Simulation summary

* a-In-Zn-O (cation ratio In:Zn = 1:3), Zn atom (with a share of the trapped electrons; neighbours O at 1.96, 2.02 and 2.13 Å; nearest metal Zn at 2.54 Å; 1.44 Å from the defect) at an O vacancy (charge 0; the missing O was bonded to 1 In and 3 Zn; nearest metals Zn at 1.4 Å, Zn at 1.8 Å, In at 2.0 Å, Zn at 2.5 Å and Zn at 3.1 Å): LAK ΔSCF on r2SCAN geometries (remark: not checked against measurements; a learned potential made the glass; the structure isn't a minimum in HSE06) core-level Zn 2p binding-energy shift (relative to its element's mean in the defect-free film) -0.04 eV
* bilayer of a-Al2O3 on top of a-InGaZn4O7, Zn atom (bonded to 3 O at 1.86 to 1.94 Å; 3.4 Å from the defect's centre; 1.8 Å into the amorphous InGaZn4O7 from the interface) at an O vacancy with 2 N in place of 2 O beside it (charge +2; 1.2 Å into the amorphous Al2O3 from the interface) in a stack: r2SCAN ΔSCF on HSE06 geometries (remark: atoms' shifts narrowly missed their lab check; one small model of the interface; includes a wider rearrangement of the stack) core-level Zn 2p binding-energy shift (relative to the same atom without the defect) 0.51 eV
* amorphous InGaZnO_x (In/Ga/Zn molar ratio 10/1/1), Zn atom (neighbours O at 2.01, 2.01, 2.02, 2.13 and 2.43 Å; nearest metal Ga at 3.01 Å; 2.42 Å from the defect) at interstitial H (charge +1; as a hydroxyl; nearest metals Zn at 2.4 Å, In at 2.6 Å, Ga at 2.6 Å, In at 2.7 Å and In at 2.8 Å): r2SCAN ΔSCF (remark: not checked against measurements; a learned potential made the glass; without the cell's charged background, about 0.2 eV higher per unit of positive charge) core-level Zn 2p binding-energy shift (relative to its element's mean in the defect-free film) 0.44 eV
* a-Ga-Zn-O (cation ratio Ga:Zn = 1:1), Zn atom (neighbours O at 1.89, 1.95, 1.95 and 2.11 Å; nearest metal Zn at 2.81 Å; 2.24 Å from the defect) at an O vacancy (charge +2; the missing O was bonded to 1 Ga and 3 Zn; nearest metals Ga at 2.1 Å, Zn at 2.2 Å, Zn at 2.2 Å, Zn at 2.2 Å and Ga at 3.0 Å): LAK ΔSCF on r2SCAN geometries (remark: not checked against measurements; a learned potential made the glass; includes a lasting rearrangement of the glass; without the cell's charged background, about 0.2 eV higher per unit of positive charge) core-level Zn 2p binding-energy shift (relative to its element's mean in the defect-free film) 0.07 eV
* amorphous InGaZnO4 cooled from the melt at 270 K/ps, Zn atom (with a share of the trapped electrons; neighbours O at 1.92, 2.10 and 2.19 Å; nearest metal In at 2.68 Å; 1.73 Å from the defect) at an O vacancy (charge 0; the missing O was bonded to 1 In and 3 Zn; nearest metals In at 1.4 Å, Zn at 1.7 Å, Zn at 2.1 Å, Zn at 2.4 Å and Ga at 3.7 Å): HSE06 ΔSCF on r2SCAN geometries (remark: not checked against measurements; a learned potential made the glass) core-level Zn 2p binding-energy shift (relative to its element's mean in the defect-free film) 0.69 eV
* a-In-Zn-O (cation ratio In:Zn = 5:1), Zn atom (neighbours O at 1.87, 1.93, 1.99 and 2.00 Å; nearest metal Zn at 2.92 Å; 2.75 Å from the defect) at interstitial H (charge +1; as a hydroxyl; nearest metals Zn at 2.2 Å, In at 2.5 Å, In at 2.5 Å, Zn at 2.7 Å and In at 2.8 Å): HSE06 ΔSCF on r2SCAN geometries (remark: not checked against measurements; a learned potential made the glass; without the cell's charged background, about 0.2 eV higher per unit of positive charge) core-level Zn 2p binding-energy shift (relative to its element's mean in the defect-free film) -0.33 eV
* amorphous InGaZnO_x (In/Ga/Zn molar ratio 1/1/2), metal with a share of the trapped electrons at an O vacancy holding one H (charge -1; with two electrons trapped on metals): LAK ΔSCF on r2SCAN geometries (remark: not checked against measurements; a learned potential made the glass; without the cell's charged background, about 0.2 eV higher per unit of positive charge; most sites may ionize in a larger cell; some sites include a lasting rearrangement of the glass; most sites are probably less stable than at charge +1) core-level Zn 2p binding-energy shift (relative to its element's mean in the defect-free film, mean over 6 sites where that is Zn) -0.14 eV, core-level Zn 2p binding-energy shift (relative to its element's mean in the defect-free film, lowest of 6 sites where that is Zn) -0.44 eV, core-level Zn 2p binding-energy shift (relative to its element's mean in the defect-free film, highest of 6 sites where that is Zn) 0.06 eV
* amorphous InGaZnO_x (In/Ga/Zn molar ratio 2/1/3), Zn atom (neighbours O at 1.93, 1.93, 1.97 and 2.00 Å; nearest metal Zn at 2.82 Å; 3.79 Å from the defect) at interstitial H (charge +1; as a hydroxyl; nearest metals Zn at 2.3 Å, Zn at 2.4 Å, Ga at 2.5 Å, In at 2.9 Å and In at 2.9 Å): r2SCAN ΔSCF (remark: not checked against measurements; a learned potential made the glass; without the cell's charged background, about 0.2 eV higher per unit of positive charge) core-level Zn 2p binding-energy shift (relative to its element's mean in the defect-free film) 0.01 eV
* amorphous InGaZnO_x (In/Ga/Zn molar ratio 1/3/2), Zn atom (neighbours O at 2.01, 2.04, 2.05, 2.19 and 2.33 Å; nearest metal Zn at 2.93 Å; 2.93 Å from the defect) at interstitial H (charge +1; as a hydroxyl; nearest metals Ga at 2.4 Å, Zn at 2.5 Å, Zn at 2.8 Å, Zn at 2.9 Å and Zn at 2.9 Å): HSE06 ΔSCF on r2SCAN geometries (remark: not checked against measurements; a learned potential made the glass; without the cell's charged background, about 0.2 eV higher per unit of positive charge) core-level Zn 2p binding-energy shift (relative to its element's mean in the defect-free film) 0.51 eV
* amorphous InGaZnO_x (In/Ga/Zn molar ratio 2/2/1), Zn atom (neighbours O at 1.95, 1.98, 2.02 and 2.10 Å; nearest metal Ga at 2.97 Å; 3.84 Å from the defect) at interstitial H (charge +1; as a hydroxyl; nearest metals Ga at 2.4 Å, In at 2.5 Å, Ga at 2.5 Å, Zn at 2.6 Å and Ga at 2.9 Å): LAK ΔSCF on r2SCAN geometries (remark: not checked against measurements; a learned potential made the glass; without the cell's charged background, about 0.2 eV higher per unit of positive charge) core-level Zn 2p binding-energy shift (relative to its element's mean in the defect-free film) 0.74 eV
* a-In-Zn-O (cation ratio In:Zn = 1:1), Zn atom (neighbours O at 1.95, 1.99 and 2.05 Å; H at 1.64 Å; nearest metal In at 2.87 Å; 1.64 Å from the defect) at interstitial H (charge -1; as H on metal; nearest metals Zn at 1.6 Å, In at 2.1 Å, In at 2.3 Å, Zn at 2.6 Å and Zn at 3.1 Å): r2SCAN ΔSCF (remark: not checked against measurements; a learned potential made the glass; usually not the lowest form at this charge; includes a lasting rearrangement of the glass; without the cell's charged background, about 0.2 eV higher per unit of positive charge) core-level Zn 2p binding-energy shift (relative to its element's mean in the defect-free film) 0.43 eV
* amorphous InGaZnO_x (In/Ga/Zn molar ratio 1/2/1), Zn atom (neighbours O at 1.87, 1.92, 2.08 and 2.44 Å; nearest metal Ga at 3.10 Å; 2.49 Å from the defect) at an O vacancy (charge +2; the missing O was bonded to 1 In, 2 Ga and 1 Zn; nearest metals Ga at 2.4 Å, Zn at 2.5 Å, In at 2.5 Å, Ga at 2.8 Å and Ga at 3.6 Å): LAK ΔSCF on r2SCAN geometries (remark: not checked against measurements; a learned potential made the glass; without the cell's charged background, about 0.2 eV higher per unit of positive charge) core-level Zn 2p binding-energy shift (relative to its element's mean in the defect-free film) 0.70 eV
* amorphous InGaZnO_x (In/Ga/Zn molar ratio 2/1/2), Zn atom (with a share of the trapped electrons; neighbours O at 1.92, 1.97 and 2.08 Å; nearest metal Zn at 2.41 Å; 2.92 Å from the defect) at an O vacancy holding one H (charge -1; as H on metal; the missing O was bonded to 2 In and 2 Zn; nearest metals In at 2.2 Å, In at 2.2 Å, Zn at 2.5 Å, Zn at 2.9 Å and Zn at 3.0 Å): LAK ΔSCF on r2SCAN geometries (remark: not checked against measurements; a learned potential made the glass; it may ionize in a larger cell; metals trap two of the electrons, and in HSE06 such forms are almost never as stable as charge +1; includes a lasting rearrangement of the glass; without the cell's charged background, about 0.2 eV higher per unit of positive charge) core-level Zn 2p binding-energy shift (relative to its element's mean in the defect-free film) -0.48 eV
* amorphous In-Ga-Zn oxide (In:Ga:Zn = 5:1:6), Zn atom (neighbours O at 1.98, 1.99, 2.15 and 2.16 Å; H at 1.74 Å; nearest metal Zn at 2.60 Å; 1.74 Å from the defect) at interstitial H (charge -1; as H on metal; nearest metals Zn at 1.7 Å, Zn at 1.7 Å, Zn at 1.8 Å, In at 2.9 Å and Zn at 3.3 Å): r2SCAN ΔSCF (remark: not checked against measurements; a learned potential made the glass; usually not the lowest form at this charge; includes a lasting rearrangement of the glass; without the cell's charged background, about 0.2 eV higher per unit of positive charge) core-level Zn 2p binding-energy shift (relative to its element's mean in the defect-free film) 0.21 eV
* amorphous InGaZnO_x (In/Ga/Zn molar ratio 1/1/4), Zn atom (with a share of the trapped electrons; neighbours O at 1.98, 2.03 and 2.03 Å; nearest metal Zn at 2.52 Å; 1.76 Å from the defect) at an O vacancy (charge 0; the missing O was bonded to 4 Zn; nearest metals Zn at 1.5 Å, Zn at 1.8 Å, Zn at 1.9 Å, Zn at 3.2 Å and Zn at 3.3 Å): LAK ΔSCF on r2SCAN geometries (remark: not checked against measurements; a learned potential made the glass) core-level Zn 2p binding-energy shift (relative to its element's mean in the defect-free film) -0.11 eV
* amorphous Ga-Zn oxide (Ga:Zn = 1:2), Zn atom (with a share of the trapped electrons; neighbours O at 2.05, 2.14 and 2.14 Å; nearest metal Ga at 2.46 Å; 2.31 Å from the defect) at interstitial H (charge -1; as a hydroxyl; nearest metals Ga at 2.3 Å, Zn at 2.3 Å, Zn at 2.4 Å, Zn at 2.6 Å and Zn at 2.7 Å): r2SCAN ΔSCF (remark: not checked against measurements; a learned potential made the glass; metals trap two of the electrons, and in HSE06 such forms are almost never as stable as charge +1; includes a lasting rearrangement of the glass; without the cell's charged background, about 0.2 eV higher per unit of positive charge) core-level Zn 2p binding-energy shift (relative to its element's mean in the defect-free film) -0.16 eV